Simulation summary

TaNb₂WCo₈ intermetallic (space group P3m1, No. 156), Hf replacing Nb (next to 12 Co, 1 Nb and 3 W), sublattice concentration 1/6 | HSE06 (remark: doubtful: it includes the strain energy of another functional's geometry) | energy of substitution -0.4 eV